DFT results

| crystal | system | method | remark | result |
|---|---|---|---|---|
| F-adsorbed Mo(110) (θ = 10.7 F/nm², initially adsorbate-free surface) | reaction F(g) → F(surface), in-plane supercell area: 0.84 nm2 | rev-vdW-DF2//r²SCAN+rVV10 | r2SCAN+rVV10 missed its lab check | integral reaction energy at this coverage, averaged from zero coverage -5.19 eV |
| β-Si3N4(0001) with surface densities of 6.0 nm⁻² OH and 6.0 nm⁻² NH, following replacement of 6.0 nm⁻² OH with F | reaction OH(surface) + 1/2 F2(g) → F(surface) + 1/2 O2(g) + 1/2 H2(g), in-plane supercell area: 1.50 nm2 | RPBE//r²SCAN+rVV10 | not checked against measurements; the starting surface has a lower form | integral reaction energy at this coverage, averaged from zero coverage -0.80 eV |
| amorphous HfO2 with 5.0 HBr nm⁻² adsorbed on the clean surface | reaction HBr(g) → HBr(surface, split or whole), in-plane supercell area: 1.20 nm2 | RPBE//r²SCAN+rVV10 | not checked against measurements; a rebuilt layer, which a real surface needn't reach; one patch of a glass that a learned potential made | integral reaction energy at this coverage, averaged from zero coverage -0.82 eV; average reaction energy from 2.5 per nm² to this coverage -0.47 eV |
| initially clean Si(111)-(2×2) adatom–rest-atom surface after adsorption of 1.3 H atoms per nm² | reaction H(g) → H(surface), in-plane supercell area: 1.53 nm2 | r²SCAN+rVV10 | this method missed its lab check on metals | integral reaction energy at this coverage, averaged from zero coverage -3.28 eV |
| initially bare wurtzite ZnO(10-10), after replacing 8.9 O per nm² by S | reaction O(surface) + H2S(g) → S(surface) + H2O(g), 1.34 nm² cell | HSE06//r²SCAN+rVV10 | not checked against measurements; a rebuilt layer, which a real surface needn't reach | integral reaction energy at this coverage, averaged from zero coverage -0.94 eV; average reaction energy from 6.0 per nm² to this coverage -0.87 eV |
| O-adsorbed Al(111) (θ = 1.2 O/nm², initially adsorbate-free surface) | reaction H2O(g) → O(surface) + H2(g), in-plane supercell area: 0.83 nm2 | r²SCAN+rVV10 | this method missed its lab check | integral reaction energy at this coverage, averaged from zero coverage -2.08 eV |
| Si0.5Ge0.5(100)-(2×1), with one Cl on each dimer atom, after adsorbing 3.3 O per nm² | reaction 1/2 O2(g) → O(surface), 1.23 nm² cell | rev-vdW-DF2//r²SCAN+rVV10 | r2SCAN+rVV10 missed its lab check on metals; a rebuilt layer, which a real surface needn't reach; one random arrangement of the alloy | integral reaction energy at this coverage, averaged from zero coverage -3.63 eV; average reaction energy from 1.6 per nm² to this coverage -3.74 eV |
| initially bare rutile TiO2(110), after replacing 2.6 O per nm² by 2 Cl each | reaction O(surface) + Cl2(g) → 2 Cl(surface) + 1/2 O2(g), 1.15 nm² cell | HSE06//r²SCAN+rVV10 | not checked against measurements; a rebuilt layer, which a real surface needn't reach; sensitive to the slab's thickness | integral reaction energy at this coverage, averaged from zero coverage -0.08 eV |